According to r2SCAN+rVV10, a shorted capacitor of wurtzite AlN (0001) between Ti-ended TiN(111) electrodes (10 cation planes thick, rock-salt TiN strained to fit the film, abrupt single-domain model) (remark: not checked against measurements) has a bulk-normalized out-of-plane polarization at the film's midplane of 101 %.